First-principles data

Calculations on Na on Cd's site next to interstitial H in zinc-blende CdTe (space group F-43m) (charge 0, C3v symmetry, local vibrational mode: the highest of 4, mainly a stretch of Te-H) with r2SCAN yield a 1D anharmonic fundamental frequency along this mode of 1996 cm⁻¹, an anharmonic first-overtone frequency of 3905 cm⁻¹, an anharmonic v = 0 → 1 transition wavenumber on deuteration (H → D) of 1435 cm⁻¹, an anharmonic isotopic frequency ratio ν_H/νD of 1.391 and a (ν_anh − ν_harm)/ν_harm of -4.1 %.